Q: What does DFT (PBE) give for a neutral Ti-on-Al antisite in Ti2CuAl in Pmmm (32-atom cell, from the pure elements) (remark: doubtful: it includes the strain energy of another functional's geometry)?
A: The defect formation energy is 1.23 eV.

Task: estimate the PET-OMat-S (machine-learned potential) result for neutral V_Hf (5-fold site) in tetragonal Hf4CN2 in I-4m2, no. 119 (35 atoms per supercell, pure elements as reference).
Answer: defect formation energy 5.02 eV